Computed values

formula, space group, case, functional, remark, DOS near EF (about ±0.4 eV) [states/eV per atom]
FeNiAs4, R-3m, "point defect Si_As (4-fold site), sublattice concentration 1/16", DFT (PBE), -, 0.549
NiAl7, C2/m, "neutral point defect N_i, periodic cell with 32 atoms", DFT (PBE), -, 0.360
TiNbB4, P6/mmm, "neutral Ti vacancy, 24-atom cell", r2SCAN meta-GGA, -, 0.164
YAl2, Fd-3m, "point defect Lu_Y, sublattice concentration 1/8", DFT (PBE), doubtful, 0.502
Al2PBi, R3m, -, DFT-LDA, -, 0.070
Ti5Ge3, P6_3/mcm, "neutral point defect O_i, periodic cell with 32 atoms", DFT (PBEsol), -, 0.695
AuGaAl, R-3m, "neutral Ga vacancy, 24-atom cell", DFT (PBEsol), -, 0.345
LiPd7, Fm-3m, "neutral point defect V_Pd (next to 2 Li and 10 Pd), periodic cell with 32 atoms", WC, doubtful, 1.150